First-principles data

## RuF5 on NH-precovered Ru(0001) (7.9 NH/nm²), simulation cell of 1.02 nm² in the surface plane
rev-vdW-DF2 results
remark: the layer rearranges into a higher form than its reference, and a lower one may exist
net Bader charge of the adsorbate: -1.68 e
adsorption-induced work function change: 1.60 eV
highest-frequency harmonic mode of the adsorbate: 565 1/cm

## CH3CH2C(O)CHCCCH on the (100) surface of iridium
rev-vdW-DF2 results
net Bader charge of the adsorbate: -0.81 e
work function change upon adsorption at one adsorbate per 1.19 nm²: -0.85 eV
highest-frequency harmonic mode of the adsorbate: 3126 1/cm

## CH3NH adsorbed on Al/Cu-terminated θ-CuAl2(101)
rev-vdW-DF2 results
net Bader charge of the adsorbate: -0.69 e
work function change upon adsorption at one adsorbate per 1.41 nm²: -0.34 eV
highest-frequency harmonic mode of the adsorbate: 3367 1/cm

## SiH3 on Br-precovered Mo(321) (6.3 Br/nm²), simulation cell of 1.11 nm² in the surface plane
rev-vdW-DF2 results
remark: the layer rearranges into a higher form than its reference, and a lower one may exist
net Bader charge of the adsorbate: -0.49 e
adsorption-induced work function change: 0.10 eV
highest-frequency harmonic mode of the adsorbate: 2091 1/cm